Calculated properties

compound	system	theory	remark	log10 of the rate constant in cm³ molecule⁻¹ s⁻¹ (100 °C, high-pressure limit)	log10 of the rate constant in cm³ molecule⁻¹ s⁻¹ (200 °C, high-pressure limit)	log10 of the rate constant in cm³ molecule⁻¹ s⁻¹ (300 °C, high-pressure limit)	log10 of the rate constant in cm³ molecule⁻¹ s⁻¹ (400 °C, high-pressure limit)
the gas-phase protolysis WF6 + CH3SH → W(CH3S)F5 + HF	-	transition-state theory with Eckart tunneling on ωB97M-V//ωB97X-D3(BJ)	this method missed its lab check on rates	-28.1	-25.2	-23.2	-21.8
gas-phase oxidative addition CuCp + SiH2Cl2 → Cu(SiH2Cl)CpCl	-	transition-state theory with Eckart tunneling on r2SCAN-D4//ωB97X-D3(BJ)	the same calculation in ωB97M-V missed its lab check on rates; overstated, as the saddle lies below the reactants; may be far slower at low pressure	-9.5	-9.5	-9.4	-9.4
the gas-phase addition MoO2Br2 + HBr → MoO(OH)Br3	-	transition-state theory with Eckart tunneling on PW6B95-D3(BJ)//ωB97X-D3(BJ)	not checked against measurements; part of the path wasn't followed, so the barrier may be higher; may be far slower at low pressure	-21.2	-19.6	-18.6	-17.8
gas-phase ligand exchange between TiF4 and In(CH3)3 to form Ti(CH3)F3 and In(CH3)2F	-	transition-state theory with Eckart tunneling on CCSD(T)//ωB97X-D3(BJ)	not checked against measurements; a lower saddle may exist; overstated, as the saddle lies below the reactants; its basis overbinds saddles with such heavy atoms, so the barrier is probably too low	-18.3	-16.2	-15.0	-14.4
SiH2Cl2 + CH3SH → SiHCl2SCH3 + H2 (gas-phase protonolysis)	-	transition-state theory with Eckart tunneling on ωB97M-V//ωB97X-D3(BJ)	this method missed its lab check on rates	-38.8	-33.8	-30.4	-28.0
gas-phase protolysis YCp3 + N2H4 → Y(NH2NH)Cp2 + CpH	-	transition-state theory with Eckart tunneling on ωB97M-V//ωB97X-D3(BJ)	this method missed its lab check on rates	-21.7	-20.1	-19.0	-18.2
gas-phase reaction SiH2(CH3)(N(CH3)2) + H2 → SiH3N(CH3)2 + CH4	-	transition-state theory with Eckart tunneling on PBE0-D3(BJ)//ωB97X-D3(BJ)	the same calculation in ωB97M-V missed its lab check on rates	-47.1	-40.0	-35.2	-31.8
protolytic ligand exchange Ta(N(CH3)2)5 + CH3OH → Ta(N(CH3)2)4(CH3O) + HN(CH3)2 in the gas phase	-	transition-state theory with Eckart tunneling on PW6B95-D3(BJ)//ωB97X-D3(BJ)	the same calculation in ωB97M-V missed its lab check on rates; overstated, as the saddle lies below the reactants	-13.7	-14.1	-14.3	-14.4
the gas-phase reaction Mo(N(CH3)2)4 + cyclo[NHSiH2NHSiH2] → Mo(NHSiH2NHSiH2N(CH3)2)(N(CH3)2)3	second reactant: a molecular model of a silazane ring of two Si; surface modeled: silicon nitride	transition-state theory with Eckart tunneling on PBE0-D3(BJ)//ωB97X-D3(BJ)	not checked against measurements; a structure keeps a stray imaginary mode; part of the path wasn't followed, so the barrier may be higher; one step's saddle wasn't found in DFT; overstated, as the saddle lies below the reactants	-16.0	-15.9	-15.8	-15.7
SiHCl2NH2 + NH3 → SiCl2(NH2)2 + H2 (gas-phase protonolysis)	-	transition-state theory with Eckart tunneling on CCSD(T)//ωB97X-D3(BJ)	the same calculation in ωB97M-V missed its lab check on rates	-33.3	-29.4	-26.8	-24.9
vapor-phase oxidative addition (OA) step Ir(CH2CHCH2)(CO)2 + CH4 → IrH(CH2CHCH2)(CH3)(CO)2	-	transition-state theory with Eckart tunneling on r2SCAN-D4//ωB97X-D3(BJ)	the same calculation in ωB97M-V missed its lab check on rates; may be far slower at low pressure	-31.1	-27.3	-24.7	-22.9
gas-phase ligand exchange between TiF4 and BBr3 to form TiBrF3 and BBr2F	-	transition-state theory with Eckart tunneling on PW6B95-D3(BJ)//ωB97X-D3(BJ)	not checked against measurements	-16.6	-16.0	-15.5	-15.2
the gas-phase oxidative addition Cu(hfac) + H2O → CuH(hfac)(OH)	hfac: hexafluoroacetylacetonate	transition-state theory with Eckart tunneling on PBE0-D3(BJ)//ωB97X-D3(BJ)	the same calculation in ωB97M-V missed its lab check on rates; in ωB97M-V at 300 °C it's limited by the product's own Gibbs energy, so only an upper bound; a species has a lower, rearranged form; may be far slower at low pressure	-29.4	-26.0	-23.8	-22.2
gas-phase protolysis Ru(C2H5)Cp(CO)2 + CH3CH2OH → Ru(CH3CH2O)Cp(CO)2 + C2H6	-	transition-state theory with Eckart tunneling on PBE0-D3(BJ)//ωB97X-D3(BJ)	the same calculation in ωB97M-V missed its lab check on rates	-42.6	-36.9	-33.1	-30.4
the gas-phase protolysis SiHCl3 + PH3 → PH2SiHCl2 + HCl	-	transition-state theory with Eckart tunneling on r2SCAN-D4//ωB97X-D3(BJ)	the same calculation in ωB97M-V missed its lab check on rates	-33.2	-28.9	-26.1	-24.1
gas-phase protolysis Ru(CH2CHCH2)2(cod) + HCl → Ru(CH2CHCH2)(cod)Cl + CH3CHCH2	cod: 1,5-cyclooctadiene	transition-state theory with Eckart tunneling on r2SCAN-D4//ωB97X-D3(BJ)	the same calculation in ωB97M-V missed its lab check on rates	-22.2	-20.1	-18.8	-17.9
the gas-phase protolysis Al(CH3)2Cl + CH3C(O)OH → Al(CH3C(O)O)(CH3)Cl + CH4	-	transition-state theory with Eckart tunneling on PW6B95-D3(BJ)//ωB97X-D3(BJ)	the same calculation in ωB97M-V missed its lab check on rates; in ωB97M-V at 300 °C it's limited by collisions, so only an upper bound; overstated, as the saddle lies below the reactants	-9.4	-9.4	-9.4	-9.7
the gas-phase ligand exchange TaF5 + In(CH3)3 → Ta(CH3)F4 + In(CH3)2F	-	transition-state theory with Eckart tunneling on PBE0-D3(BJ)//ωB97X-D3(BJ)	not checked against measurements; in ωB97M-V at 300 °C it's limited by the products' separation, so only an upper bound; overstated, as the saddle lies below the reactants	-15.4	-14.0	-13.2	-12.7
the gas-phase oxidative addition Ru(CO)4 + H2S → RuH(SH)(CO)4	-	transition-state theory with Eckart tunneling on PW6B95-D3(BJ)//ωB97X-D3(BJ)	the same calculation in ωB97M-V missed its lab check on rates; overstated, as the saddle lies below the reactants; may be far slower at low pressure	-11.5	-11.9	-12.1	-12.2
gas-phase ligand exchange Ta((CH3)3CN)(N(CH3)2)3 + SiH2Cl2 → Ta((CH3)3CN)(N(CH3)2)2Cl + SiH2ClN(CH3)2	-	transition-state theory with Eckart tunneling on PW6B95-D3(BJ)//ωB97X-D3(BJ)	not checked against measurements; overstated, as the saddle lies below the reactants	-15.8	-16.0	-16.0	-16.1
BH2CH3 + H2 → BH3 + CH4 (gas-phase protonolysis)	-	transition-state theory with Eckart tunneling on r2SCAN-D4//ωB97X-D3(BJ)	the same calculation in ωB97M-V missed its lab check on rates	-20.4	-18.8	-17.7	-17.0
gas-phase ligand exchange between ScBr3 and SiCl4 to form ScBr2Cl and SiBrCl3	-	transition-state theory with Eckart tunneling on r2SCAN-D4//ωB97X-D3(BJ)	not checked against measurements	-21.1	-19.7	-18.9	-18.2
SiCl2(NH2)2 + NH3 → SiCl(NH2)3 + HCl (gas-phase protonolysis)	-	transition-state theory with Eckart tunneling on PBE0-D3(BJ)//ωB97X-D3(BJ)	the same calculation in ωB97M-V missed its lab check on rates	-14.7	-14.0	-13.9	-13.8
the gas-phase ligand exchange Ta(CH3)3Cl2 + SiH3N(CH3)2 → Ta(N(CH3)2)(CH3)2Cl2 + SiH3CH3	-	transition-state theory with Eckart tunneling on ωB97M-V//ωB97X-D3(BJ)	not checked against measurements	-30.0	-27.3	-25.6	-24.3
gas-phase protolysis Sc(Me-amd)Cp2 + HCl → ScCp2Cl + HMe-amd	HMe-amd: N,N'-dimethylacetamidine, Me-amd: N,N'-dimethylacetamidinate	transition-state theory with Eckart tunneling on r2SCAN-D4//ωB97X-D3(BJ)	the same calculation in ωB97M-V missed its lab check on rates; overstated, as the saddle lies below the reactants	-13.7	-14.0	-14.1	-14.2
gas-phase protolysis Rh(EtCp)(chd) + CH3OH → Rh(CH3O)(chd) + EtCpH	EtCpH: 1-ethylcyclopentadiene, chd: 1,3-cyclohexadiene	transition-state theory with Eckart tunneling on PW6B95-D3(BJ)//ωB97X-D3(BJ)	the same calculation in ωB97M-V missed its lab check on rates	-34.0	-29.9	-27.2	-25.3
the gas-phase ligand exchange Sc(Me-amd)Cp2 + SiH3N(CH3)2 → Sc(N(CH3)2)Cp2 + SiH3N(C(CH3)(NCH3))(CH3)	Me-amd: N,N'-dimethylacetamidinate	transition-state theory with Eckart tunneling on r2SCAN-D4//ωB97X-D3(BJ)	not checked against measurements	-28.2	-25.9	-24.4	-23.3
the gas-phase protolysis SiCl(CH3)3 + CH3CH2OH → Si(CH3)3(OCH2CH3) + HCl	-	transition-state theory with Eckart tunneling on CCSD(T)//ωB97X-D3(BJ)	the same calculation in ωB97M-V missed its lab check on rates	-28.6	-25.8	-24.0	-22.6
gas-phase protolysis Ru(CH3)Cp(CO)2 + CH3CH2OH → Ru(CH3CH2O)Cp(CO)2 + CH4	-	transition-state theory with Eckart tunneling on r2SCAN-D4//ωB97X-D3(BJ)	the same calculation in ωB97M-V missed its lab check on rates; another path may be far faster	-39.1	-34.0	-30.7	-28.3
gas-phase reaction MoO2Br2 + SiCl(OSiH3)3 → MoO2BrCl + SiBr(OSiH3)3	second reactant: a molecular model of a chloride; surface modeled: silica	transition-state theory with Eckart tunneling on PW6B95-D3(BJ)//ωB97X-D3(BJ)	not checked against measurements	-31.5	-28.5	-26.4	-24.9
gas-phase ligand exchange Rh(acac)(cod) + AlI3 → Rh(cod)I + Al(acac)I2	acac: acetylacetonate, cod: 1,5-cyclooctadiene	transition-state theory with Eckart tunneling on PW6B95-D3(BJ)//ωB97X-D3(BJ)	not checked against measurements; a far lower saddle may exist; overstated, as the saddle lies below the reactants; another path may be far faster	-10.1	-11.3	-12.2	-12.8
gas-phase ligand exchange Mo((CH3)3CN)2(N(CH3)2)2 + BH3 → MoH((CH3)3CN)2(N(CH3)2) + BH2N(CH3)2	-	transition-state theory with Eckart tunneling on r2SCAN-D4//ωB97X-D3(BJ)	not checked against measurements; in ωB97M-V at 300 °C it's limited by collisions, so only an upper bound; overstated, as the saddle lies below the reactants	-9.2	-9.2	-9.1	-9.1